| Crystal | Space group | System | Method | Remark | Result |
|---|---|---|---|---|---|
| HfZrO4 | Cmmm | Si on Hf's site | HSE06 | this charge state isn't settled | minimum Si–O interatomic distance in charge state -2 1.83 Å; displacement of Si from the lattice site in charge state -2 0.43 Å |
| anatase TiO2 | - | interstitial silicon atom | r²SCAN | - | minimum Si–O interatomic distance in charge state +4 1.68 Å |